{"compound": "amorphous InGaZnO4", "system": "Zn atom (neighbours O at 1.99, 1.99 and 2.00 Å; H at 1.59 Å; nearest metal Zn at 2.69 Å; 1.59 Å from the defect) at an O vacancy holding two H (charge 0; as two H on metals; the missing O was bonded to 1 Ga and 3 Zn; nearest metals Zn at 1.7 Å, Zn at 1.9 Å, Zn at 2.5 Å, Ga at 3.1 Å and In at 3.4 Å)", "method": "r2SCAN", "remark": "not checked against measurements; a learned potential made the glass; with the core hole its sign may differ", "Zn 1s BE shift (initial state only) vs. mean Zn BE of the defect-free film [eV]": 0.66, "Zn 1s binding energy shift in the initial-state approximation, relative to the same atom without the defect [eV]": 0.47}
{"compound": "non-crystalline In-Zn oxide of metal composition In:Zn = 1:3", "system": "Zn atom (neighbours O at 1.93, 1.95, 2.03 and 2.05 Å; nearest metal Zn at 2.55 Å; 1.83 Å from the defect) at an O vacancy (charge +2; the missing O was bonded to 2 In and 2 Zn; nearest metals Zn at 1.8 Å, Zn at 2.4 Å, In at 2.6 Å, Zn at 2.6 Å and In at 2.7 Å)", "method": "r2SCAN", "remark": "not checked against measurements; a learned potential made the glass; without the cell's charged background, about 0.2 eV higher per unit of positive charge; with the core hole its sign may differ", "Zn 1s BE shift (initial state only) vs. mean Zn BE of the defect-free film [eV]": 0.63, "Zn 1s binding energy shift in the initial-state approximation, relative to the same atom without the defect [eV]": 0.61}
{"compound": "a-InGaZnO (In:Ga:Zn = 1:1:2)", "system": "Zn atom (bonded to 3 O; to 4 O without the defect; 1.65 Å from the defect) at an O vacancy (charge 0; the missing O was bonded to 1 Ga and 2 Zn; nearest metals Ga at 1.5 Å, Zn at 1.6 Å, Zn at 1.7 Å, Zn at 3.2 Å and Ga at 3.3 Å)", "method": "r2SCAN", "remark": "not checked against measurements; a learned potential made the glass; with the core hole its sign may differ", "Zn 1s BE shift (initial state only) vs. mean Zn BE of the defect-free film [eV]": 0.70, "Zn 1s binding energy shift in the initial-state approximation, relative to the same atom without the defect [eV]": 0.93}
{"compound": "a-InGaZnO (In:Ga:Zn = 1:3:6)", "system": "Zn atom (bonded to 4 O; to 3 O without the defect; 3.00 Å from the defect) at an O vacancy (charge +2; the missing O was bonded to 1 Ga and 2 Zn; nearest metals Ga at 1.8 Å, Zn at 2.6 Å, Zn at 3.0 Å, Zn at 3.3 Å and Zn at 3.5 Å)", "method": "r2SCAN", "remark": "not checked against measurements; a learned potential made the glass; includes a lasting rearrangement of the glass; without the cell's charged background, about 0.2 eV higher per unit of positive charge; with the core hole its sign may differ", "Zn 1s BE shift (initial state only) vs. mean Zn BE of the defect-free film [eV]": 0.46, "Zn 1s binding energy shift in the initial-state approximation, relative to the same atom without the defect [eV]": -0.25}
{"compound": "non-crystalline In-Zn oxide of metal composition In:Zn = 1:5", "system": "Zn atom (bonded to 4 O; 2.90 Å from the defect) at an O vacancy (charge +2; the missing O was bonded to 4 Zn; nearest metals Zn at 1.7 Å, Zn at 2.1 Å, Zn at 2.9 Å, Zn at 2.9 Å and Zn at 3.0 Å)", "method": "r2SCAN", "remark": "not checked against measurements; a learned potential made the glass; without the cell's charged background, about 0.2 eV higher per unit of positive charge; with the core hole its sign may differ", "Zn 1s BE shift (initial state only) vs. mean Zn BE of the defect-free film [eV]": -0.24, "Zn 1s binding energy shift in the initial-state approximation, relative to the same atom without the defect [eV]": -0.23}
{"compound": "a-InGaZnO (In:Ga:Zn = 3:1:2)", "system": "Zn atom (bonded to 5 O; 3.90 Å from the defect) at an O vacancy holding one H (charge -1; as H on metal; the missing O was bonded to 3 In and 1 Zn; nearest metals In at 1.7 Å, In at 2.1 Å, In at 2.5 Å, In at 2.7 Å and Zn at 3.7 Å)", "method": "r2SCAN", "remark": "not checked against measurements; a learned potential made the glass; it may ionize in a larger cell; metals trap two of the electrons, and in HSE06 such forms are almost never as stable as charge +1; without the cell's charged background, about 0.2 eV higher per unit of positive charge; with the core hole its sign may differ", "Zn 1s BE shift (initial state only) vs. mean Zn BE of the defect-free film [eV]": -0.61, "Zn 1s binding energy shift in the initial-state approximation, relative to the same atom without the defect [eV]": 0.09}
{"compound": "non-crystalline Ga-Zn oxide of metal composition Ga:Zn = 1:2", "system": "Zn atom (bonded to 4 O; 3.97 Å from the defect) at an O vacancy (charge 0; the missing O was bonded to 2 Ga and 1 Zn; nearest metals Ga at 1.5 Å, Ga at 1.6 Å, Zn at 2.0 Å, Zn at 2.7 Å and Zn at 3.6 Å)", "method": "r2SCAN", "remark": "not checked against measurements; a learned potential made the glass; with the core hole its sign may differ", "Zn 1s BE shift (initial state only) vs. mean Zn BE of the defect-free film [eV]": -0.08, "Zn 1s binding energy shift in the initial-state approximation, relative to the same atom without the defect [eV]": 0.07}
{"compound": "a-InGaZnO (In:Ga:Zn = 2:1:1)", "system": "Zn atom (bonded to 5 O; to 4 O without the defect; 3.11 Å from the defect) at an O vacancy (charge +2; the missing O was bonded to 1 In, 2 Ga and 1 Zn; nearest metals Ga at 2.1 Å, Ga at 2.2 Å, In at 2.7 Å, Ga at 3.0 Å and Zn at 3.1 Å)", "method": "r2SCAN", "remark": "not checked against measurements; a learned potential made the glass; includes a lasting rearrangement of the glass; without the cell's charged background, about 0.2 eV higher per unit of positive charge; with the core hole its sign may differ", "Zn 1s BE shift (initial state only) vs. mean Zn BE of the defect-free film [eV]": 0.18, "Zn 1s binding energy shift in the initial-state approximation, relative to the same atom without the defect [eV]": 0.11}
{"compound": "amorphous In-Ga-Zn oxide (In:Ga:Zn = 4:2:3)", "system": "Zn atom (bonded to 4 O; 3.21 Å from the defect) at an O vacancy holding two H (charge 0; as two H on metals; the missing O was bonded to 4 In; nearest metals In at 2.1 Å, In at 2.2 Å, In at 2.6 Å, In at 2.6 Å and In at 3.3 Å)", "method": "r2SCAN", "remark": "not checked against measurements; a learned potential made the glass; with the core hole its sign may differ", "Zn 1s BE shift (initial state only) vs. mean Zn BE of the defect-free film [eV]": -0.12, "Zn 1s binding energy shift in the initial-state approximation, relative to the same atom without the defect [eV]": -0.53}